Simulation summary

gas-phase dissociative ionization e⁻ + AlH(NHtBu) → AlH⁺ + NHtBu + 2 e⁻
functional: r²SCAN-D4//ωB97X-D3(BJ)
remark: not checked against measurements
thermochemical threshold energy at 0 K: 10.98 eV

the reaction SiBrCH3* → SiCH3* + Br* on Si-terminated C54-TiSi2(111)
functional: r²SCAN+rVV10//rev-vdW-DF2
remark: the same calculation in rev-vdW-DF2 missed its lab check
activation barrier from the adsorbed reactant: 0.41 eV

clean Rh(111), Sn atom (in C6H18N3Sn; bonded to 3 N, and to Rh of the surface) of reacted Sn(NMe2)4 (split into C6H18N3Sn (on Rh) and C2H6N (on Rh)), areal coverage of 1.01 per square nanometer
functional: r²SCAN ΔSCF on r²SCAN+rVV10 geometries
remark: its lab check passed, but had no case like this; its calibration, in a metal, may not carry over; other products may be lower
core-level Sn 3d5/2 binding energy (from the Fermi level, calibrated to one measured line): 485.64 eV

bixbyite In2O3, O self-interstitial, charge +1, spin 1/2, about C1 symmetry, nucleus: In with 6 O at 2.08 to 2.21 Å, 3.15 Å from the atom with the most spin
functional: DFT-HSE06
quadrupole coupling eQVzz/h of ¹¹⁵In: 165 MHz
field-gradient asymmetry η: 0.28
net spin on the atom (in its Voronoi cell): -0.001 electrons
net s spin on the atom (in its PAW sphere): -0.001 electrons
net p spin on the atom (in its PAW sphere): -0.002 electrons

atomic Mo adsorbed on Mo(110) precovered with 10.7 O per nm², 1.12 nm² cell
functional: optB88-vdW//rev-vdW-DF2
remark: the same calculation in rev-vdW-DF2 missed its lab check on clean surfaces; the layer has a lower arrangement that the search missed
formation energy (against Mo(s)): 1.69 eV
change in adsorption energy from the clean surface (positive if weaker): 0.67 eV

the CsCl-type RuSi(110) / 7 atomic planes of Ta-terminated rock-salt TaN(111) / CsCl-type RuSi(110) junction, listed from the bottom up, matched at 8:11:8 surface cells, strained by up to 3.6%, each crystal's close-packed rows turned from the last one's by 8° then 8°
functional: RPBE
remark: the same calculation in r2SCAN missed its lab check; an idealized interface
work of adhesion (between the TaN and the upper RuSi): 3.56 J/m²

amorphous Si3N4 with 4.3 NH2 and 4.3 NH per nm², carrying the product of Ru(chd)(CO)3 → Ru(chd)(CO)2* + CO, reaction Ru(chd)(CO)2* + H2 → Ru(chd)(CO)2(H2) (which leaves the surface), 1.16 nm² cell
functional: rev-vdW-DF2//r²SCAN+rVV10
remark: not checked against measurements; its edge-sharing tetrahedra may be unusually reactive; one patch of a glass that a learned potential made; the slab has a lower form
activation barrier (from the adsorbed state): 0.86 eV
transition-state energy (relative to the separated reactants): 0.68 eV
reaction energy (from the separated reactants to the adsorbed products): 0.16 eV
reaction energy (from the separated reactants to the separated products): 0.74 eV
desorption energy of the gaseous product: 0.58 eV

amorphous SiO2 surface bearing 4.1 OH groups per nm², reaction Mo(CO)6 → Mo(CO)5* + CO at a full inhibitor layer of benzotriazole (bound by benzotriazole + OH* → C6H4N3* + H2O; 2.1 per nm²), less one molecule per cell,, 1.45 nm² periodic slab, gas held at 10 Pa
functional: transition-state theory on r²SCAN+rVV10
remark: not checked against measurements; one patch of a glass that a learned potential made; the reference layer relaxed to a lower form; the slab has a lower form; with estimated vibrations
log10 of the rate constant of desorption of the gaseous product in s⁻¹ (250 °C): 11.8
log10 of the reaction probability per collision (250 °C): -11.4